Calculated properties

| Crystal | Space group | System | Functional | Remark | Result |
|---|---|---|---|---|---|
| the gas-phase reaction HfCl4(CO) → HfCl4 + CO | - | - | CCSD(T)//PBE0-D3(BJ) | not checked against measurements | bond dissociation enthalpy at 298 K 19.5 kJ/mol |
| In-Ga-O in the amorphous phase (In:Ga at. ratio 1:2) | - | O atom (neighbours Ga at 1.98 Å (which has 5 O), Ga at 2.03 Å (4 O), In at 2.23 Å (7 O), In at 2.27 Å (5 O); 2.59 Å from the defect) at an O vacancy (charge +1; the missing O was bonded to 3 Ga; nearest metals Ga at 1.8 Å, Ga at 2.0 Å, Ga at 2.2 Å, In at 3.3 Å and Ga at 3.4 Å) | LAK on r²SCAN geometries | a learned potential made the glass; this form is never the stable one in HSE06 | net s spin on the atom (in its PAW sphere) 0.007 electrons; net p spin on the atom (in its PAW sphere) 0.074 electrons |
| NH2NH(ads) → NHNH(ads) + H(ads) on TiN(100) with mixed N/Ti termination | - | - | optB88-vdW//rev-vdW-DF2 | not checked against measurements | reaction energy (each species adsorbed separately) 0.43 eV |
| α-cristobalite SiO2(101) with 4.9 Si-H per nm² | - | surface O atom (bonded to 2 Si; 0.4 Å below the surface's top heavy atom; one of 16 alike) | HSE06 ΔSCF on r²SCAN+rVV10 geometries | its lab check passed, but had no case like this | core-level O 1s binding energy (from the vacuum level, calibrated to one measured line) 537.70 eV; core-level O 1s binding-energy shift (relative to the substrate's own line) 0.07 eV |
| gas-phase dissociative ionization e⁻ + SiH2(NMe2)2 → SiH(NMe2)2 + H⁺ + 2 e⁻ | - | - | r²SCAN-D4//ωB97X-D3(BJ) | not checked against measurements | thermochemical threshold energy at 0 K 17.30 eV |
| gaseous SnMe2(vinyl) | - | name: dimethyl(vinyl)tin | ωB97M-V without VV10//ωB97X-D3(BJ) | - | dipole moment 0.31 D |
| otherwise clean (11-20)-oriented GaN surface | - | reaction H2(g) + C2H5* → H* + C2H6(g) (exchange with a surface group; the molecule's H atom bonds to the surface group's C atom, and the rest of the molecule stays on the surface) at a surface Ga atom, neighbouring N site occupied by H, cell area 1.14 nm² | r²SCAN+rVV10 | - | Bader charge of the reacting Ga atom at the transition state 1.61 e; Bader charge of the reacting C atom at the transition state -0.38 e |
| Si(001)-(2×1):H with one Ga atom immediately below the reaction site, which is itself not part of the H coverage | - | reaction Ge2H6(g) → GeH3* + GeH3* (dissociative adsorption) at the two atoms of one dimer (bare Si and bare Si), cell cross-section 2.36 nm² parallel to the surface | RPBE//r²SCAN+rVV10 | r2SCAN+rVV10 missed its lab check on barriers | activation barrier (from the adsorbed state) 0.54 eV; transition-state energy (relative to the separated reactants) 0.69 eV; overall barrier (largest rise from any state to a later one) 0.69 eV |
| reaction Mo(N(CH3)2)* + H* → Mo* + HN(CH3)2* on Mo/N-terminated β-Mo2N(001) | - | - | harmonic transition-state theory on r²SCAN+rVV10//rev-vdW-DF2 | the same calculation in rev-vdW-DF2 missed its lab check on barriers; the saddle is only one stage's, and another may be higher; DFT didn't follow the whole path | log10 of the forward rate constant in s⁻¹ (200 °C, per site at unit coverages) -2.0; log10 of the forward rate constant in s⁻¹ (300 °C, per site at unit coverages) 0.8; log10 of the forward rate constant in s⁻¹ (400 °C, per site at unit coverages) 2.8; log10 of the backward rate constant in s⁻¹ (300 °C, per site at unit coverages) 8.1 |
| H segregated to the coincidence interface between Rh(111) and N-terminated wurtzite AlN(000-1) | - | A = 0.75 nm² per solute, coincidence lattice of 4:3 surface meshes, azimuthal rotation 30°, AlN strained by -0.1% and -0.1% | DFT-PBEsol | not checked against measurements; an idealized interface, with no sites tried inside the AlN | segregation energy from an interstitial site in bulk Rh (negative if bound) (most stable site) 0.16 eV |
| polar orthorhombic (Pca21) HfO2 with La on 3.12% of the cation sites and F on 1.56% of the anion sites | - | stress-free, one quasi-random Hf31LaO63F cell, uniform polarization reversal through the tetragonal structure | r²SCAN+rVV10 | the tetragonal structure is distorted | mean travel of the anions relative to the cations 0.570 Å; effective charge of an anion over its travel -1.92 e |
| unsupported 3-cation-layer ZrO2 (001) slab cleaved from the tetragonal P42/nmc phase | - | 3.6 x 3.6 x 5.2 Å reference cell for hkl, uncovered surfaces | r²SCAN+rVV10 | not checked against measurements | mean cation Bader charge in cation layer 1 (counted from the surface, mean of both faces) 2.60 e; mean cation Bader charge in cation layer 2 (counted from the surface, mean of both faces) 2.66 e |
| wurtzite ZnO | P6_3mc | N interstitial, spin state with total moment 0 μB for defect charge +3 and 1 μB for defect charge +2 | DFT-HSE06 | the same atoms are lower as another defect; one charge is never the lowest (negative U) | mass-weighted displacement ΔQ between the charge states (+3/+2) 4.52 amu^½ Å; largest displacement of an atom between the charge states (+3/+2) 0.27 Å |
| rutile TiO2 | - | (100) film strained 25% of the way to the lattice of IrO2, space group P42nm, the ideal rutile cell's axes | DFT-PBEsol | the same calculation in PBEsol on the r2SCAN+rVV10 structure missed its lab check | optical permittivity along a 7.39; optical permittivity along b 7.37; optical permittivity along c 8.47 |
| TiSi2 | Fddd | randomly placed C atoms on Si sites, 6.2 per 100 lattice sites, or 9% of the Si sites | DFT-PBEsol | - | root-mean-square displacement of the atoms from their lattice sites 0.22 Å; largest principal strain against the perfect crystal at equal volume (in any cell, uncertain by up to 2 points) 1.0 % |
| otherwise clean GaAs(001)-c(4×4)α | - | reaction C2H5* → H* + C2H4(g) (β-hydride elimination; the group's β H atom goes to a surface Ga atom that is two bonds from its site) at the two atoms of one dimer (Ga-C2H5 and bare As), the dimer is the middle one of its block, 1.28 nm² cell | HSE06-D3(BJ)//r²SCAN+rVV10 | not checked against measurements; its electronic state is in doubt | reaction energy (to the separated products) 1.85 eV; reaction energy (to the adsorbed products, before desorption) 1.18 eV |
| reaction Ru(CH2CHCHCH2)(PhEt)* + O* → Ru(CH2CHCHCH2)* + cyclo[C(CH2CH3)(O)CHCHCHCHCH]* on Ru(0001) | - | PhEt: ethylbenzene | rev-vdW-DF2 | this method missed its lab check; the path may rise further; only an estimate, as no saddle converged | activation barrier from the separately adsorbed reactants 1.77 eV |
| the reaction EtCpH* → (EtCp)* + H* on Al/Ni-terminated NiAl(110) | - | EtCpH: 1-ethylcyclopentadiene | harmonic transition-state theory on RPBE//rev-vdW-DF2 | - | log10 of the backward rate constant in s⁻¹ (300 °C, per site at unit coverages) 9.7; log10 of the reaction probability per collision from the gas (300 °C) -12.5 |
| C2H2(ads) on Si-terminated t-MoSi2(112) with preadsorbed Si (7.3 nm⁻²) | - | 1.24 nm² of surface per periodic cell | rev-vdW-DF2 | this method missed its lab check on clean surfaces; the surface itself rearranges; the layer rearranges into a lower form than its reference; the search may have missed a lower arrangement of the layer | adsorption energy (negative if bound) -2.50 eV; change in adsorption energy from the clean surface (positive if weaker) -0.18 eV |
| gas-phase oxidative addition IrCp(CO) + HCl → IrHCpCl(CO) | - | - | ωB97X-D3(BJ) | - | Hirshfeld charge on the Ir in the product 0.15 e |
| bare W(110) | - | removal of one surface atom as W(g), 0.85 nm² cell | r²SCAN+rVV10 | not checked against measurements; an upper bound | removal energy (at the easiest site found, with any ligands taken from the surface) 10.45 eV |
| HF2⁻ attack on the germanium model cluster GeH(GeH3)(OH)-H in water with cleavage of the Ge–H bond | - | explicit solvation by 3 extra waters, 1 molar etchant, direct channel, not via an adduct | ωB97M-V/C-PCM//B3LYP-D4 | this method missed its lab check | Gibbs energy of the reactant complex relative to the separated reactants (25 °C) 22.8 kJ/mol; Gibbs energy of the transition state relative to the separated reactants (Ge-F forms, Ge-H breaks and H transfer, 25 °C) 119.1 kJ/mol; Gibbs energy of the product complex relative to the separated reactants (25 °C) -8.8 kJ/mol |
| a C dangling bond (backed by three Si) near the interface of SiO2 on the polar faces of 4H-SiC | - | 0.8 Å into the 4H-SiC from interface 2, the C face, (000-1), of 4H-SiC against SiO2, total charge 0, reaction: C-H + H2O → C-OH + H2 | r²SCAN + harmonic transition-state theory | one path at one site in one model; the reactants have a lower arrangement; only H's modes are counted, with one too many at the saddle; no tunnelling; not checked against measurements | kinetic isotope effect on the forward rate, hydrogen over deuterium (at 125 °C) 4.0; kinetic isotope effect on the forward rate, hydrogen over deuterium (at 400 °C) 2.0 |
| ordered Hf0.5Zr0.5O2 | Pc | Pt substituting for Hf, polar orthorhombic phase, Hf and Zr in alternate (001) planes, charge 0, atom: Pt with 6 O at 2.00 to 2.11 Å, part of the defect | r²SCAN ΔSCF | such values missed their lab check, which had only other elements | core-level Pt 4f binding-energy shift (relative to Pt on Hf's site at charge -2) 2.38 eV; initial-state part of the Pt 4f shift (relative to Pt on Hf's site at charge -2) 2.65 eV; final-state (screening) part of the Pt 4f shift (relative to Pt on Hf's site at charge -2) -0.27 eV |